First-principles data

crystal  system  theory  remark  C 1s core-level binding energy (CLBE, from the surface's pre-adsorption vacuum level, aligned to one measured peak) [eV]
hydroxylated m-ZrO2(-111) slab with 4.5 bridge-bonded OH per nm² of surface  C atom (bonded to H, 2 C and Ru; one of 5 alike) of intact adsorbed RuCpEt(CO)2, adsorbed at an areal density of 0.75/nm²  r2SCAN ΔSCF on r2SCAN+rVV10 geometries  its lab check passed, but had no case like this  290.37